Simulation summary

When tetragonal KLiTe [P4/nmm, #129] is calculated with GGA-PBEsol, the elastic stiffness constant C44 is 10.82 GPa, the Voigt-Reuss-Hill Poisson ratio ν_VRH is 0.251, the longitudinal acoustic velocity (polycrystalline average) is 3.397 km/s, the polycrystalline shear wave velocity is 1.960 km/s and the ΘD (elastic) is 210.6 K. When alpha-Ti is calculated with GGA-PBEsol, the cell parameter a is 2.902 Å, the unit-cell edge length c is 4.586 Å, the volumetric mass density is 4.753 g cm⁻³, the mean nearest-neighbour distance is 2.840 Å, the min. Ti–1NN distance is 2.840 Å and the largest Ti–ligand distance in the first coordination shell is 2.902 Å. As measured, it has a = 2.95, c = 4.683 Å (α, hcp, commercially pure) and a density of 4.51 g/cm³ (α, hcp, 293 K). We ran GGA-PBEsol on LiBeSb [P4/nmm] and found that its E_f is -0.2 eV/atom. When rhombohedral PbSnSe₂ [R3̄m, #166] is calculated with LDA, the volume per atom is 26 Å³/atom.